Calculated properties

Ge0.42Se0.35Sb0.23 glass was studied in r2SCAN+rVV10 (remark: a learned potential made the glass; its conductivities tend to be high), where its Cahill-Pohl minimum thermal conductivity at room temperature equals 0.37 W m⁻¹ K⁻¹, its Cahill–Pohl κ_min in the high-temperature limit equals 0.38 W m⁻¹ K⁻¹, its longitudinal sound velocity vl equals 2.93 km/s and its transverse elastic wave velocity equals 1.66 km/s.